First-principles data

arsenic selenide (As₂Se₃) [C2/m], Ta at an interstitial site | r2SCAN+rVV10 (remark: the spin is unsure; a lower state may be missing; the guest may have taken a host atom's site) | unpaired electrons (charge +5): 0.0 | unpaired electrons (charge +3): 0.0
AlCl₃* → AlCl₂* + Cl* on the Al-terminated RuAl(100) surface with 11.2 CO/nm² preadsorbed, A = 1.07 nm² | harmonic transition-state theory on rev-vdW-DF2 (remark: this method missed its lab check on clean surfaces' barriers; it may split as it lands; the saddle has no imaginary mode on a rigid slab; the layer rearranges into a higher form than its reference, and a lower one may exist; may be too fast, as any rise to the separated fragments isn't counted) | log10 of the forward rate constant in s⁻¹ (200 °C): -6.2 | log10 of the forward rate constant in s⁻¹ (300 °C): -3.4 | log10 of the forward rate constant in s⁻¹ (400 °C): -1.4
Si(100)-p(2×2) (clean, buckled dimers), surface Si atom (bonded to 3 Si, and to N of the adsorbate; 0.3 Å below the adsorbate-free surface's top heavy atom; one of 2 alike) beside intact adsorbed Ta(NtBu)(NEt2)3, coverage 0.42 × 10¹⁴ cm⁻² | r2SCAN ΔSCF on r2SCAN+rVV10 geometries (remark: its lab check passed, but had no case like this; at best metastable, as a reacted form is lower) | core-level Si 2p3/2 binding energy (from the vacuum level of the adsorbate-free surface, calibrated to one measured line): 104.67 eV | core-level Si 2p3/2 binding-energy shift (relative to the substrate's own line): 0.43 eV | initial-state part of the Si 2p3/2 shift (relative to the substrate's own line): 0.32 eV | final-state (screening) part of the Si 2p3/2 shift (relative to the substrate's own line): 0.11 eV
zinc-blende ZnSe [F4̄3m], substitutional Ag impurity at the Zn site, spin magnetic moments of 1 and 0 μB in charge states 0 and -1, respectively | HSE06 | mass-weighted displacement ΔQ between the charge states (0/-1): 2.24 amu^½ Å | largest displacement of an atom between the charge states (0/-1): 0.08 Å
cubic diamond (carbon), substitutional Mg atom next to a substitutional N atom, energetically preferred configuration in each charge state | HSE06 | lowest principal value of the elastic dipole (positive if it expands the crystal) (charge 0): 23.2 eV | middle principal value of the elastic dipole (positive if it expands the crystal) (charge 0): 31.3 eV | highest principal value of the elastic dipole (positive if it expands the crystal) (charge 0): 32.0 eV
gaseous c-C4H2F4, name: 3,3,4,4-tetrafluorocyclobutene | G0W0@ωB97X-D3(BJ)//ωB97X-D3(BJ) | binding energy of occupied level 1 (counted from the highest, with levels of like energy grouped): 12.0 eV | binding energy of occupied level 2 (counted from the highest, with levels of like energy grouped): 12.4 eV | binding energy of occupied level 3 (counted from the highest, with levels of like energy grouped): 13.5 eV | binding energy of occupied level 4 (counted from the highest, with levels of like energy grouped): 15.0 eV | binding energy of occupied level 5 (counted from the highest, with levels of like energy grouped): 15.1 eV | binding energy of occupied level 6 (counted from the highest, with levels of like energy grouped): 15.6 eV
2H-molybdenum diselenide, substitutional Au impurity at the Mo site | DD-RSH-CAM | emission width at 300 K (electron capture at charge 0): 0.22 eV
amorphous In-Ga-O with In:Ga = 1:5, O atom (of those within 4 Å) whose 1s level changes most at an O vacancy (charge +2) | LAK ΔSCF on r2SCAN geometries (remark: not checked against measurements; a learned potential made the glass; without the cell's charged background, about 0.2 eV higher per unit of positive charge; some sites aren't minima in HSE06; most sites include a lasting rearrangement of the glass) | core-level O 1s binding-energy shift (relative to its element's mean in the defect-free film, mean over 38 sites): 0.43 eV | core-level O 1s binding-energy shift (relative to its element's mean in the defect-free film, lowest of 38 sites): -1.08 eV | core-level O 1s binding-energy shift (relative to its element's mean in the defect-free film, highest of 38 sites): 1.35 eV | core-level O 1s binding-energy shift (relative to its element's mean in the defect-free film, mean over the 4 sites where it's bonded to 2 Ga): -0.85 eV | core-level O 1s binding-energy shift (relative to its element's mean in the defect-free film, mean over the 20 sites where it's bonded to 3 Ga): 0.79 eV | core-level O 1s binding-energy shift (relative to its element's mean in the defect-free film, mean over the 4 sites where it's bonded to 2 In and 2 Ga): 0.67 eV
Cl migration along the coincidence-lattice interface of Rh(111) with Si-terminated 3C-SiC(111), 4:3 supercell match, relative rotation 30°, with the strain (0.7% and 0.7%) applied to SiC | r²SCAN (remark: this method missed its lab check; an idealized interface) | segregation energy from its most stable site in bulk Rh (negative if bound): -1.19 eV
B3 aluminum phosphide, substitutional Ta impurity at the Al site, charge state +2, free-carrier scattering neglected, defect concentration 1 × 10²⁰ cm⁻³ | HSE06 (partly with r2SCAN force constants) + T-matrix and Boltzmann transport (remark: the same calculation in r2SCAN missed its lab check on dopants that give free carriers; the defect's scattering is probably a little low; from a small supercell, whose images affect the defect strongly) | lattice thermal conductivity at 200 K: 41.2 W/(m K) | lattice thermal conductivity at 400 K: 26.7 W/(m K) | lattice thermal conductivity at 600 K: 20.2 W/(m K)
Al₃O₃N in the amorphous state, reaction Al-O + HBr → Al-Br + H-O of one molecule with one Al-O bond, attack on the Al of one AlO5 unit, at a 1.93 Å bond selected for a low-lying product, leaving O shared by 3 Al at 113° and 124° to that bond | r2SCAN on r2SCAN+rVV10 geometries (remark: the same calculation in r2SCAN+rVV10 missed its lab check on reaction energies; a learned potential made the glass; other bonds change too; the search is unsure in glasses with a metal; the molecule falls apart with no barrier) | reaction energy (from the free gas and the empty glass, negative if favourable): 1.17 eV
reaction SiH3N(CH3)2* → N(CH3)2* + SiH3* on Si-terminated IrSi(011) (axes b < a < c) precovered with 7.6 Si per nm², A = 1.57 nm² | rev-vdW-DF2 (remark: this method missed its lab check on clean surfaces' barriers) | activation barrier from the adsorbed reactant: 0.40 eV | energy of the transition state relative to the gas-phase reactant: -0.58 eV
a shorted capacitor of tetragonal (P4mm) PbTiO3 (001) between VN(001) electrodes, 16 cation planes thick, ending in TiO2 below and PbO above, rock-salt VN strained to fit the film, abrupt single-domain model, polarized toward the top interface, at the interface that the polarization points away from | r2SCAN+rVV10 (remark: not checked against measurements; the electrode is strained by up to 5.3%) | areal density of contacts from the film's O to the electrode's V: 13.3 per nm² | shortest length of contacts from the film's O to the electrode's V: 1.96 Å | mean length of contacts from the film's O to the electrode's V: 1.96 Å | areal density of contacts from the film's Ti to the electrode's N: 6.6 per nm² | shortest length of contacts from the film's Ti to the electrode's N: 2.25 Å | mean length of contacts from the film's Ti to the electrode's N: 2.25 Å
Hf₀.₅Zr₀.₅O₂ (polar orthorhombic, No. 29) doped with Al and Ta on 6.25% and 6.25% of the cation sites respectively, film orientation (001), 0% biaxial strain, Hf₁₄Zr₁₄Al₂Ta₂O₆₄ simulation cell, one quasi-random structure | HSE06 on r2SCAN+rVV10 geometries (remark: not checked against measurements) | calculated band gap (counting any defect levels): 5.36 eV
the transition state in the aqueous cleavage of the Ge-Si bond of GeH3-SiH3 (a cluster model of SiGe) by water (helped by H3PO4), 3 further explicit waters, etchant at 1 mol/L, direct path with no adduct; at this point: Ge-O forms, Ge-Si breaks and 2 H transfers | ωB97M-V/SMD//B3LYP-D4 | Ge-Si Wiberg bond order (bond to the leaving group): 0.28 | intrinsic atomic orbital charge on the central Ge: 0.69 e | intrinsic atomic orbital charge on the leaving Si: 0.10 e | Ge-O Wiberg bond order (forming bond): 0.42
reaction CH₃OH* → CH₂OH* + H* on Ru(0001) precovered with 1.3 DMPD per nm², 1.59 nm² cell, dmpd: 2,4-dimethylpentadienyl | optB88-vdW//rev-vdW-DF2 (remark: the same calculation in rev-vdW-DF2 missed its lab check on clean surfaces' barriers; the clean surface's cell may differ in width) | energy of the transition state less that on the clean surface, both relative to the gas: 0.15 eV